* monoclinic Sc6Ag5Bi (C2/m, No. 12): HSEsol density of states within about 0.4 eV of the Fermi level 0.577 states/eV per atom
* tetragonal SrCaRh2Ge2 (P4mm, No. 99), Pb atom occupying a Ge lattice site (site 2 of 2), 12.5% Pb substitution: DFT-LDA density of states within about 0.4 eV of the Fermi level 0.627 states/eV per atom
* tetragonal UPS (P4/nmm, No. 129), neutral S antisite on the P site, 24-atom supercell: PBEsol+SOC (remark: doubtful) density of states within about 0.4 eV of the Fermi level 1.424 states/eV per atom, net spin moment of the cell 10.45 μB, largest spin moment on one atom 1.288 μB, largest orbital moment on one atom, in size 1.652 μB
* tetragonal NbRh2Cu (P4/mmm, No. 123), neutral B in an interstitial position, 32-atom supercell: GGA-PBEsol density of states within about 0.4 eV of the Fermi level 0.622 states/eV per atom
* monoclinic IrInO4 (P2/c, No. 13), neutral vacancy on the In sublattice, 24-atom supercell: vdW-DF2 density of states within about 0.4 eV of the Fermi level 0.636 states/eV per atom
* orthorhombic FeIrB (Fdd2, No. 43): HISS density of states within about 0.4 eV of the Fermi level 0.205 states/eV per atom, spin polarisation near the Fermi level -40.77 %, largest spin moment on one atom 3.203 μB
* tetragonal Y2ZrSb3 (I4/mmm, No. 139), Bi atom occupying a Sb lattice site (next to 2 Y and 4 Zr), 1/15 substitution: DFT-LDA density of states within about 0.4 eV of the Fermi level 0.390 states/eV per atom
* triclinic CoAu2Sn4 (P-1, No. 2): SOGGA density of states within about 0.4 eV of the Fermi level 0.518 states/eV per atom
* monoclinic GeBiTe3 (P2_1/m, No. 11), Si atom occupying a Bi lattice site, 25% Si substitution: r²SCAN density of states within about 0.4 eV of the Fermi level 0.456 states/eV per atom
* tetragonal SrMg2In9 (P4/mmm, No. 123), neutral Sr antisite on the In site (site 3 of 4), 24-atom supercell: HSE density of states within about 0.4 eV of the Fermi level 0.380 states/eV per atom
* rhombohedral InAlTe3 (R3m, No. 160), Pb atom occupying an Al lattice site, 1/7 substitution: DFT-LDA (remark: doubtful: the result may have an error that comes from the set-up or the analysis) density of states within about 0.4 eV of the Fermi level 0.349 states/eV per atom
* orthorhombic YPtSi (Pnma, No. 62), Zr atom occupying an Y lattice site, 1/8 substitution: r²SCAN density of states within about 0.4 eV of the Fermi level 0.364 states/eV per atom
* hexagonal Ta4Rh3 (P6/mmm, No. 191), neutral vacancy on the Ta sublattice (15-fold site), 28-atom supercell: OFR2 density of states within about 0.4 eV of the Fermi level 0.733 states/eV per atom
* tetragonal ordered MgIn4.5Ga0.5 (P4/mmm, No. 123), Cd atom occupying a Mg lattice site, 1/4 substitution: r²SCAN density of states within about 0.4 eV of the Fermi level 0.393 states/eV per atom
* In4Cu4BiSb3 (P-43m): BEEF-vdW (remark: doubtful) density of states within about 0.4 eV of the Fermi level 0.491 states/eV per atom
* orthorhombic CaTi2O4 (Cmcm, No. 63), Ba atom occupying a Ca lattice site, 16.7% Ba substitution: r2SCAN+D3(BJ) density of states within about 0.4 eV of the Fermi level 0.397 states/eV per atom
* 1T-platinum ditelluride: HSE density of states within about 0.4 eV of the Fermi level 0.300 states/eV per atom
* tetragonal RuPtNi2Al2 (P4mm, No. 99): GGA-PBEsol density of states within about 0.4 eV of the Fermi level 0.848 states/eV per atom
* Fe5NiB6 (Amm2), Se substituting for B (site 1 of 4), 1 in 18: GGA-PBEsol density of states within about 0.4 eV of the Fermi level 0.667 states/eV per atom, spin polarisation near the Fermi level -24.13 %, net spin moment of the cell 8.671 μB, largest spin moment on one atom 0.769 μB
* rhombohedral IrNi3Si4 (R3, No. 146): HSE density of states within about 0.4 eV of the Fermi level 0.188 states/eV per atom
* BaSr15 (P4/mmm), neutral Sr vacancy (site 3 of 7), 32-atom cell: SG4 density of states within about 0.4 eV of the Fermi level 1.417 states/eV per atom
* monoclinic Ta2PdSe6 (C2/m, No. 12): vdW-DF-C09 density of states within about 0.4 eV of the Fermi level 0.182 states/eV per atom
* orthorhombic BaPdAuGe2 (Cmme, No. 67): GGA-PBEsol density of states within about 0.4 eV of the Fermi level 0.508 states/eV per atom
* monoclinic TaWMo2Se8 (Cm, No. 8), Sb atom occupying a Mo lattice site (site 1 of 2), 1/4 substitution: r²SCAN density of states within about 0.4 eV of the Fermi level 0.382 states/eV per atom